DFT results

| Formula | Symmetry | Case | Theory | Remark | Boron-11 quadrupole coupling constant (QCC) [MHz] | Atomic spin population (Voronoi partitioning) [electrons] |
|---|---|---|---|---|---|---|
| boron nitride (BN) | F-43m, no. 216 | pair made of a H interstitial and a H interstitial, charge +1, spin 1/2, about C3v symmetry, nucleus: B with 4 N at 1.51 to 1.61 Å and 1 H at 1.57 Å, 1.57 Å from the atom with the most spin, mean of 3 alike | r²SCAN on HSE06 geometries | this charge is never the stable one | -0.73 | 0.006 |